Computed values

complex of one oxygen vacancy and 2 hydrogen atoms near the a-HfO2/a-InGaZnO4 interface, 5.7 angstroms inside the HfO2 (amorphous) from interface 1 by HSE (remark: one site in one model; shallow levels aren't counted; the passivant doesn't stay bonded at the defect; includes a wider rearrangement of the stack) => stable charge state across the a-InGaZnO4 band gap 4 e
H-elimination step cyclo[CH2CH2CH2CH2CH2CH2CH2CH2]* → cyclo[CH2CH2CH2CH2CH2CH2CH2CH]* + H* on an Cu(111) slab by harmonic transition-state theory on RPBE//rev-vdW-DF2 => log10 of the reverse rate coefficient in s⁻¹ per surface site at 300 °C, for unit coverages of the reacting species 9.3, log10 of the reactive sticking coefficient at 300 °C -22.0
freestanding Hf0.5Zr0.5O2 membrane with (001) faces and 2 cation layers, derived from the centrosymmetric Pbcn polymorph, Miller indices referred to a 5.0 × 5.7 × 5.2 Å cell, alternating Hf and Zr planes, clean surface by r2SCAN+rVV10 (remark: not checked against measurements) => energy of the parent bulk crystal relative to the bulk monoclinic (P21/c) phase 131.8 meV per cation
shorted FeCAP made of (001)-oriented Pca21 Hf0.5Zr0.5O2 and Pt(111) electrodes, 8-cation-layer film, cation-ordered, fcc Pt electrodes strained to the film's lattice, monodomain, sharp interfaces, polarization referenced to the cubic fluorite phase by r2SCAN+rVV10 (remark: not checked against measurements; the electrode is strained by up to 5.7%; an electrode reconstructed) => Pz(mid-film structure) − Pz(cubic fluorite) at zero field 58.5 μC cm⁻², mid-film electric displacement 58.8 μC cm⁻², out-of-plane lattice strain in the center of the film relative to bulk under the same in-plane strain -0.3 %
Ge:ZrO2 in the antipolar Pbca phase, 6.25 cation% Ge, Zr30Ge2O64 SQS supercell, one configuration, matched to the polar phase's (001) plane at -3% biaxial strain, own lowest-energy orientation by r2SCAN+rVV10 => CN_eff(Ge) 5.7, mean bond length around Ge 1.945 angstrom, CN_eff(Zr) 6.7, mean bond length around Zr 2.142 angstrom, CN_eff(O) 3.3, mean bond length around O 2.122 angstrom
gaseous COCl2, name: carbonyl chloride by r2SCAN-D4//ωB97X-D3(BJ) (remark: this method's mean absolute error is over its lab check's limit) => vertical ionization energy 11.33 eV
gas-phase dissociative ionization e⁻ + SnCl4(OMe2) → SnCl3(OMe2)⁺ + Cl + 2 e⁻ by r2SCAN-D4//ωB97X-D3(BJ) (remark: not checked against measurements) => thermochemical threshold at 0 K 10.42 eV
polar orthorhombic (Pca21) ZrO2 with Y on 12.5% of the cation sites, Ti on 6.25% of the cation sites and compensating vacancies on 3.12% of the O sites, stress-free, one quasi-random Zr26Y4Ti2O62 cell, uniform polarization reversal with oxygen crossing the cation planes, through Pbcm by r2SCAN+rVV10 (remark: this method missed its lab check; the polar phase is strongly distorted; real films switch at far lower fields) => Ec,int from the path's maximum slope, forward direction 15.3 MV/cm, backward-switching intrinsic Ec, from the steepest gradient of the energy–polarization path 20.9 MV/cm
bare TiN(100), reaction [C4H10O3Si]H* + MoCl5 → [C4H10O3Si]MoCl4* + HCl at a full inhibitor layer of butyltrihydroxysilane (bound by Si(nBu)(OH)3 → SiC4H11O3* + ½ H2; 5.6 per nm²), less one molecule per cell,, 1.78 nm² cell by r2SCAN+rVV10 (remark: not checked against measurements) => apparent barrier (transition state vs. separated reactants) -0.43 eV, reaction energy to the adsorbed products, relative to the separated reactants -0.75 eV, ΔEr for non-interacting reactants going to non-interacting products -0.36 eV
N DB with three Ga back bonds near the HfO2/(0001) GaN interface, 1.1 Å into the GaN from interface 2, the N face, (000-1), of GaN against HfO2, total charge 0, reaction: N• + H2 → N-H + H by LC-ωPBE + transition-state theory with a kT/h prefactor (remark: one path at one site in one model; the released atom ends up bonded, not free; may include a change elsewhere in the stack; not checked against measurements) => zero-point-corrected log10 of the reverse reaction rate in s⁻¹ at 125 °C -4.1, zero-point-corrected log10 of the reverse reaction rate in s⁻¹ at 400 °C 3.1
chlorinated (0001) surface of α-Al2O3 bearing 5.1 terminal chlorine atoms and 5.1 bridging OH groups per square nanometer, etch step *AlCl + *OH + HF(g) + HF(g) → *AlCl-F + HF(g) + H2O(g) (HF turning OH into H2O, with a second HF as the proton's relay), cell area 1.37 nm² by rev-vdW-DF2//r2SCAN+rVV10 (remark: not checked against measurements; includes a rearrangement after desorption; the product is barely a minimum) => total desorption energy of the two gaseous products -0.45 eV
amorphous InGaZnO4, O atom (bonded to 2 In and 2 Zn; 3.99 Å from the defect) at an O vacancy holding one H (charge -1; as H on metal; the missing O was bonded to 1 In, 1 Ga and 1 Zn; nearest metals In at 1.5 Å, Ga at 1.6 Å, Ga at 2.6 Å, Ga at 3.5 Å and Ga at 3.6 Å) by LAK on r2SCAN geometries (remark: such values missed their lab check; a learned potential made the glass; the structure isn't a minimum in HSE06; metals trap two of the electrons, and in HSE06 such forms are almost never as stable as charge +1) => ¹⁷O quadrupole coupling C_Q (eQV_zz/h) 2.11 MHz
reaction Ta((CH3)3CN)(N(CH3)2)2(NH3)* → Ta((CH3)3CN)(N(CH3)2)2* + NH3* on N-terminated ε-TaN(10-11) by r2SCAN+rVV10//rev-vdW-DF2 (remark: the same calculation in rev-vdW-DF2 missed its lab check) => forward barrier Ea,fwd, referenced to the adsorbed reactant 0.42 eV
a-InGaZnO (In:Ga:Zn = 1:3:2), O atom (bonded to 3 Ga and 1 Zn at 1.88 to 2.22 Å), undefected host, quenched structure no. 2 by HSE06 on r2SCAN geometries (remark: such values missed their lab check; a learned potential made the glass) => ¹⁷O quadrupole coupling C_Q (eQV_zz/h) -3.06 MHz
CH3CN_ads → CH2CN_ads + H_ads on silicon-terminated CoSi2(111) by rev-vdW-DF2 => length of the breaking C-H bond in the transition state 1.90 angstrom, imaginary frequency of the transition state (magnitude, rigid slab) 635 cm⁻¹, net atomic Bader charges summed over the adsorbate in the transition state -1.88 e, ZPE(TS) − ZPE(reactant state) -0.18 eV
free-standing (001) slab of antipolar orthorhombic (Pbca) HfO2 with 6 cation layers, Miller indices referred to a 10.0 × 5.2 × 5.0 Å cell, under -3% biaxial strain, clean surfaces by r2SCAN+rVV10 (remark: not checked against measurements) => effective coordination number in cation layer 1 from the surface, averaged over both faces 5.1, effective coordination number in cation layer 2 from the surface, averaged over both faces 6.7, effective coordination number in cation layer 3 from the surface, averaged over both faces 6.8
gaseous HfI3⁻, singlet, anion of: hafnium triiodide by ωB97X-D3(BJ) (remark: a ground state's spin is unsure) => harmonic frequency ω_1 (of 6 modes, lowest first) 20 cm⁻¹, harmonic frequency ω_2 (of 6 modes, lowest first) 29 cm⁻¹, harmonic frequency ω_3 (of 6 modes, lowest first) 42 cm⁻¹, harmonic frequency ω_4 (of 6 modes, lowest first) 139 cm⁻¹, harmonic frequency ω_5 (of 6 modes, lowest first) 171 cm⁻¹, harmonic frequency ω_6 (of 6 modes, lowest first) 194 cm⁻¹
H-containing amorphous SiOCN (11 at.% H, simulated as Si40O40N18C10H14), reaction Si-O + NH3 → Si-NH2 + H-O of one molecule with one Si-O bond, at one 1.68 Å bond picked for a low transition state, with the attacked Si bonded to 2 O, 1 N and 1 C, and the leaving O to 2 Si at an angle of 153° to the bond by r2SCAN+rVV10 (remark: the glass is a bond-switching model; the highest of 2 saddles) => zero-point energy correction to the transition-state energy relative to the free gas and the empty glass 0.12 eV
the aqueous cleavage of the Ta-O bond of TaO(OH)2-OTaO(OH)2 (a cluster model of Ta2O5) by HO2⁻ (keeping its O-O bond), 3 further explicit waters, etchant at 1 mol/L, a path on which the metal first binds the new group by PBE0-D3(BJ)/SMD//B3LYP-D4 (remark: this method missed its lab check; no saddle was found, so a constrained structure stands in for it; in ωB97M-V/SMD it lies below a neighboring minimum, so is no barrier from that side; includes the metal's uptake of water; the metal may hold too few waters; forms with a further bridge, which can be much lower, were left out) => free energy of the Ta–O bond-breaking transition state TS4 relative to the isolated reactants at 25 °C -80.0 kJ mol⁻¹
atomic Cl adsorbed on bare hexagonal La2O3(0001), adsorbate loading of 0.83 per nm² by rev-vdW-DF2//r2SCAN+rVV10 (remark: not checked against measurements) => adsorption energy, negative when adsorption is favourable -1.80 eV, adsorption energy with respect to 1/2 Cl2(g) -0.38 eV
bilayer of WSSe (S-W-Se from the bottom) on MoSSe (S-Mo-Se from the bottom) in AbA BaB stacking, stacking sequence read from the bottom up, capital letters denote anions, lattice-matched by strain by HSE06 on r2SCAN+rVV10 geometries (remark: not checked against measurements) => calculated bandgap energy 1.6 eV
P on Se's site in free-standing monolayer 1T-HfSe2 by r2SCAN+rVV10 (remark: such values missed their lab check) => (+1/-1) charge transition level above the VBM -0.09 eV, (+1/-1) charge transition level below the CBM 1.04 eV, ε(+1/-1) − E_vac -5.99 eV
transition state of the gas-phase oxygen transfer Co(CO)3 + N2O → CoO(CO)3 + N2, doublet path, step 2 of 2 by ωB97X-D3(BJ) (remark: spin-contaminated) => magnitude of ν_imag 554 cm⁻¹, Hirshfeld partial charge summed over the first reactant's atoms 0.32 e, spin density summed over the first reactant's atoms 0.10
freestanding WSe2 monolayer with adsorbed F2, coverage 0.66 per nm², reacted: split into 2 × F (on Se), 1 F-F bond opened by r2SCAN+rVV10 => Bader net charge of the original adsorbate -1.24 e, E_vac(after adsorption) − E_vac(before adsorption) 0.41 eV